Tl2TiCl4F2 (C2/m) by r2SCAN + SOC -> valence spin splitting 0.00 meV, valence spin splitting coefficient α 0.00 eV Å, conduction spin splitting 0.00 meV, conduction spin splitting coefficient α 0.00 eV Å
stronalsite (Na2SrAl4Si4O16) by r2SCAN + SOC -> valence spin splitting 0.00 meV, conduction spin splitting 0.00 meV
Mg3SiO4F2 norbergite by r2SCAN + SOC -> valence spin splitting 0.00 meV, valence spin splitting coefficient α 0.00 eV Å, conduction spin splitting 0.00 meV, conduction spin splitting coefficient α 0.00 eV Å
C10H18AgN3O6 (P-1) by r2SCAN + SOC -> valence spin splitting 0.00 meV, valence spin splitting coefficient α 0.00 eV Å, conduction spin splitting 0.00 meV, conduction spin splitting coefficient α 0.00 eV Å
RbPa(BO3)2 (C2/c, no. 15) by r2SCAN + SOC -> valence spin splitting 0.00 meV, valence spin splitting coefficient α 0.00 eV Å, conduction spin splitting 0.00 meV, conduction spin splitting coefficient α 0.00 eV Å
HfSe4Br2Cl4 (P-1, no. 2) by r2SCAN + SOC -> valence spin splitting 0.00 meV, valence spin splitting coefficient α 0.00 eV Å, conduction spin splitting 0.00 meV, conduction spin splitting coefficient α 0.00 eV Å
Rb2NpNb3O12 (R-3m, no. 166) by r2SCAN + SOC -> valence spin splitting 0.00 meV, valence spin splitting coefficient α 0.00 eV Å, conduction spin splitting 0.00 meV, conduction spin splitting coefficient α 0.00 eV Å
KAuTe3 (C2/c, no. 15) by r2SCAN + SOC -> valence spin splitting 0.00 meV, valence spin splitting coefficient α 0.00 eV Å, conduction spin splitting 0.00 meV, conduction spin splitting coefficient α 0.00 eV Å
TiSiTe6 (C2/m) by r2SCAN + SOC -> valence spin splitting 0.00 meV, valence spin splitting coefficient α 0.00 eV Å, conduction spin splitting 0.00 meV, conduction spin splitting coefficient α 0.00 eV Å
Ag2SnSeS2 (Cmc21, no. 36) by r2SCAN + SOC -> valence spin splitting 5 meV, valence spin splitting coefficient α 0.22 eV Å, conduction spin splitting 3 meV, conduction spin splitting coefficient α 0.32 eV Å
Fr2LiSbBr6 (Fm-3m, no. 225) by r2SCAN + SOC -> valence spin splitting 0.00 meV, valence spin splitting coefficient α 0.00 eV Å, conduction spin splitting 0.00 meV, conduction spin splitting coefficient α 0.00 eV Å
C10H24Br6Ga2P2 (P-1) by r2SCAN + SOC -> valence spin splitting 0.00 meV, valence spin splitting coefficient α 0.00 eV Å, conduction spin splitting 0.00 meV, conduction spin splitting coefficient α 0.00 eV Å
Cu2In2SiS6 (Cc, no. 9) by r2SCAN + SOC -> valence spin splitting 0.00 meV, valence spin splitting coefficient α 0.06 eV Å, conduction spin splitting 0.00 meV
Li2TlVSe4 (I-42m) by r2SCAN + SOC -> valence spin splitting 1 meV, valence spin splitting coefficient α 0.10 eV Å, conduction spin splitting 0.00 meV
TlLu(CO3)2 (C2/c, no. 15) by r2SCAN + SOC -> valence spin splitting 0.00 meV, valence spin splitting coefficient α 0.00 eV Å, conduction spin splitting 0.00 meV, conduction spin splitting coefficient α 0.00 eV Å
Rb3In(IO3)6 (P-1, no. 2) by r2SCAN + SOC -> valence spin splitting 0.00 meV, valence spin splitting coefficient α 0.00 eV Å, conduction spin splitting 0.00 meV, conduction spin splitting coefficient α 0.00 eV Å
Cu4Zr7S16 (R3m, no. 160) by r2SCAN + SOC -> valence spin splitting 0.00 meV, conduction spin splitting 0.00 meV
ZnInAlTeSe3 (P1) by r2SCAN + SOC -> valence spin splitting 11 meV, valence spin splitting coefficient α 0.30 eV Å, conduction spin splitting 0.00 meV, conduction spin splitting coefficient α 0.25 eV Å
SrTeSe2 (Cmc21, no. 36) by r2SCAN + SOC -> valence spin splitting 21 meV, conduction spin splitting 100 meV
RaPdF6 (R-3m, no. 166) by r2SCAN + SOC -> valence spin splitting 0.00 meV, valence spin splitting coefficient α 0.00 eV Å, conduction spin splitting 0.00 meV, conduction spin splitting coefficient α 0.00 eV Å
CaAgScSe3 (P21/m, no. 11) by r2SCAN + SOC -> valence spin splitting 0.00 meV, valence spin splitting coefficient α 0.00 eV Å, conduction spin splitting 0.00 meV, conduction spin splitting coefficient α 0.00 eV Å
LiInThCl6 (P-31c, no. 163) by r2SCAN + SOC -> valence spin splitting 0.00 meV, valence spin splitting coefficient α 0.00 eV Å, conduction spin splitting 0.00 meV, conduction spin splitting coefficient α 0.00 eV Å
C9H10BF4NO2 (P-1, no. 2) by r2SCAN + SOC -> valence spin splitting 0.00 meV, valence spin splitting coefficient α 0.00 eV Å, conduction spin splitting 0.00 meV, conduction spin splitting coefficient α 0.00 eV Å
Rb3Na2TlBi2 (P3m1) by r2SCAN + SOC -> valence spin splitting 190 meV, conduction spin splitting 480 meV, conduction spin splitting coefficient α 1.4 eV Å
PtC4O2N2H10Cl2 (P-1) by r2SCAN + SOC -> valence spin splitting 0.00 meV, valence spin splitting coefficient α 0.00 eV Å, conduction spin splitting 0.00 meV, conduction spin splitting coefficient α 0.00 eV Å
α-Pb3V2O8 by r2SCAN + SOC -> valence spin splitting 0.00 meV, valence spin splitting coefficient α 0.10 eV Å, conduction spin splitting 100 meV, conduction spin splitting coefficient α 0.44 eV Å
KGeH (P21/m, no. 11) by r2SCAN + SOC -> valence spin splitting 0.00 meV, valence spin splitting coefficient α 0.00 eV Å, conduction spin splitting 0.00 meV, conduction spin splitting coefficient α 0.00 eV Å
C8H18N2NiP2S2 (P21/c, no. 14) by r2SCAN + SOC -> valence spin splitting 0.00 meV, valence spin splitting coefficient α 0.00 eV Å, conduction spin splitting 0.00 meV, conduction spin splitting coefficient α 0.00 eV Å
Ag3IO6 (C2/m, no. 12) by r2SCAN + SOC -> valence spin splitting 0.00 meV, valence spin splitting coefficient α 0.00 eV Å, conduction spin splitting 0.00 meV, conduction spin splitting coefficient α 0.00 eV Å
C2H6BaN4O5 (P21/c, no. 14) by r2SCAN + SOC -> valence spin splitting 0.00 meV, valence spin splitting coefficient α 0.00 eV Å, conduction spin splitting 0.00 meV, conduction spin splitting coefficient α 0.00 eV Å
C2H6OSe (P-1) by r2SCAN + SOC -> valence spin splitting 0.00 meV, valence spin splitting coefficient α 0.00 eV Å, conduction spin splitting 0.00 meV, conduction spin splitting coefficient α 0.00 eV Å
BiMoO4Br (C2/m, no. 12) by r2SCAN + SOC -> valence spin splitting 0.00 meV, valence spin splitting coefficient α 0.00 eV Å, conduction spin splitting 0.00 meV, conduction spin splitting coefficient α 0.00 eV Å